crystal  symmetry  case  method  band gap by r2SCAN+U, with its own U and no V [eV]
CdF16Mg3V4  Imm2  element: V  r²SCAN+U (U by linear response)  4.31